1. Pt3Se4S2 in R3, +2% biaxial strain in the (0001) plane: MS2 (remark: doubtful) density of states within about 0.2 eV of the Fermi level 0.128 states/eV per atom
2. Ca1 Se2 in No. 139, +1% uniaxial strain parallel to [001]: PBEsol+D3 (remark: without LO-TO splitting) highest zone-center phonon frequency 225 cm-1
3. ordered PbGe0.5Si0.5 in No. 12: LAK density of states within about 0.2 eV of the Fermi level 0.378 states/eV per atom
4. AlCo3 in P-6m2: PBE density of states within about 0.2 eV of the Fermi level 0.790 states/eV per atom, mean Fermi velocity 2.943 10⁵ m/s, spin polarisation near the Fermi level -38.50 %, largest spin moment on one atom 1.652 μB, Drude plasma energy (mean over directions) 4.915 eV, Drude plasma energy (in the basal plane) 5.111 eV